DFT results

Within optB88-vdW//rev-vdW-DF2, SiB3 (Imma) (remark: not checked against measurements) is found to have a formation energy of 0.0 eV/atom.
TaSi2 (P6_222) was studied in PBEsol on r2SCAN geometries, where its formation energy equals -0.6 eV/atom. In experiments on TaSi2 (P6222), the formation enthalpy is -27.9 kcal/mol (298 K).